First-principles data

ωB97M-V/SMD//B3LYP-D4 predicts that the second intermediate in the aqueous cleavage of the Mo-N bond of MoO2(OH)-NHMoO2OH (a cluster model of the oxidised surface of a nitride of Mo) by HO2⁻ (keeping its O-O bond) (3 further explicit waters, etchant at 1 mol/L, a path on which the metal first binds the new group; at this point: with the bond whole and a new group other than water on the metal) has a Mo-N Wiberg bond order (bond to the leaving group) of 0.53, an intrinsic atomic orbital charge on the central Mo of 1.84 e and an intrinsic atomic orbital charge on the leaving N of -0.93 e.